Calculated properties

We ran HSE06 hybrid DFT on ordered CaAl0.5Ga3.5 (C222) (remark: doubtful: it includes the strain energy of another functional's geometry) and found that its energy relative to the composition-weighted average of CaAl4 and CaGa4 in their I4/mmm forms is -12.77 meV/atom.

We ran DFT-LDA on ordered CaAl1.5Ga2.5 (C222) (remark: doubtful: it includes the strain energy of another functional's geometry) and found that its energy relative to the composition-weighted average of CaAl4 and CaGa4 in their I4/mmm forms is -60.35 meV/atom.